When the Al recoil in aluminum(III) oxide (corundum-type, 6-fold O coordination, 190-atom cell, T = 0 K, single 39.1 eV recoil event along [0.22 -0.47 0.25 1], 41° from the vector to a bonded neighbor, aimed to pass 0.7 Å from the Al atom 2.6 Å ahead) is calculated with RPBE on r²SCAN geometries (remark: not checked against measurements), the energy stored in the relaxed damage is 3.76 eV.

When the As recoil in InGaAs₂ (CuAu-ordered zinc-blende lattice, recoiling atom coordinated by 2 Ga and 2 In, 144-atom supercell at 0 K, launched along [0.53 -1 -0.79] (57° from the nearest bonded neighbour), 1.5 Å impact parameter on the In atom 4.7 Å ahead, one trajectory, recoil energy 11.9 eV) is calculated with RPBE on r²SCAN geometries (remark: not checked against measurements), the energy stored in the relaxed damage is 5.13 eV.

We ran RPBE on r²SCAN geometries on the C recoil in hexagonal carborundum (space group No. 186) (4H phase, one MD run in a 192-atom cell at 0 K, primary knock-on atom at one of the nonequivalent lattice sites with 4 silicon neighbours, launched with 97.2 eV roughly 3° from [0001̄] and 3° from head-on with a bonded atom, its line of flight missing the silicon atom 1.9 Å ahead by 0.1 Å) (remark: not checked against measurements; run without spin, though a magnetic state lies lower) and found that its energy stored in the relaxed damage is 16.60 eV.

When the S recoil in moly disulfide (2H phase, CN = 3 (Mo), 150-atom supercell, T = 0 K, r2SCAN+rVV10 lattice parameters, v₀ ∥ [-0.11 -0.89 1 -0.55], 104° from a bond axis, miss distance 1.1 Å to the S atom 4.7 Å ahead) is calculated with r²SCAN molecular dynamics (remark: not checked against measurements), the energy stored in the relaxed damage (after a recoil of 14.3 eV) is 6.69 eV.

When the O recoil in indium gallium zinc oxide (layered Ga/Zn-ordered structure (b < a < c), PKA bonded to 2 Ga and 2 Zn, 182-atom supercell at 0 K, recoil along [0.54 1 0.46], 52° from aiming at a bonded neighbour, passing 1.1 Å from the In atom 4.6 Å ahead, one trajectory after a 14.3 eV recoil) is calculated with HSE06 on r²SCAN geometries (remark: not checked against measurements), the energy stored in the relaxed damage is 5.80 eV.

When a recoiling B atom in BN (hexagonal BN structure, bonded to 3 N, 192-atom cell at 0 K, at r2SCAN+rVV10's lattice, kicked along [-0.46 -0.54 1 -0.4], 46° from pointing at a bonded neighbour, on a line that passes 1.0 Å from the N atom 1.0 Å ahead) is calculated with r²SCAN molecular dynamics (remark: not checked against measurements), the energy stored in the relaxed damage (after a recoil of 24.8 eV) is 13.16 eV.

We ran r²SCAN molecular dynamics on a recoiling Sb atom in AlSb (space group F-43m) (bonded to 4 Al, 144-atom cell at 0 K, kicked about 3° off [111], 68° from pointing at a bonded neighbour, on a line that passes 2.3 Å from the Al atom 4.6 Å ahead) (remark: not checked against measurements) and found that its energy stored in the relaxed damage (after a recoil of 13.1 eV) is 6.67 eV and its energy stored in the relaxed damage (after a recoil of 14.3 eV) is 3.97 eV.

When the Se recoil in tungsten(IV) selenide (2H stacking, CN = 3 (W), 150-atom cell, 0 K, cell parameters from r2SCAN+rVV10, launched about 3° from a bond line, towards the bonded atom, 3° off the nearest bond, 46° to c, miss distance 0.1 Å from the W atom 2.5 Å in front, one MD trajectory, 35.7 eV PKA) is calculated with PBEsol on r²SCAN geometries (remark: not checked against measurements), the energy stored in the relaxed damage is 8.70 eV.

When the N recoil in disilicon dinitride oxide (single 15.7 eV recoil event, 200-atom sinoite supercell with a > b > c at 0 K, struck atom 3-fold coordinated by Si, momentum directed away from a bond partner and tilted approx. 3° from that bond, at 60° to the direction of a bonded atom and 14° to the c axis, initial line of flight passing 1.1 Å from the N atom 2.5 Å ahead) is calculated with DFT (r2SCAN) (remark: not checked against measurements), the energy stored in the relaxed damage is 8.76 eV.

We ran r²SCAN molecular dynamics on the Al recoil in cubic aluminium arsenide (space group No. 216) (coordination 4 As, 144-atom box, 0 K, recoil angle ≈3° to [100] and 53° to a PKA-to-neighbor bond vector, impact parameter b = 1.8 Å for As 4.3 Å ahead) (remark: not checked against measurements) and found that its energy stored in the relaxed damage (after a recoil of 24.8 eV) is 6.60 eV.

When the Ga recoil in cubic gallium(III) antimonide (space group No. 216) (struck atom bonded to 4 Sb, 24.8 eV transferred, single event, 144 atoms per cell, 0 K, initial momentum along [-1 0.15 0.55], 46° off the direction to a bonded atom, Sb lying 4.9 Å downrange at a lateral offset of 1.2 Å) is calculated with RPBE on r²SCAN geometries (remark: not checked against measurements; the atoms were still rearranging at a trajectory's end), the energy stored in the relaxed damage is 1.26 eV.

We ran DFT (r2SCAN) on the Hf recoil in hafnium(IV) oxide (baddeleyite, monoclinic angle β = 99°, a < b < c, 7 O nearest neighbours, 192-atom box at 0 K, PKA kicked along [0.39 -0.19 -1], 57° off the direction to a bonded neighbour, path passing 1.2 Å from the O atom 3.5 Å in front, single trajectory with a 42.8 eV PKA) (remark: not checked against measurements) and found that its energy stored in the relaxed damage is 2.84 eV.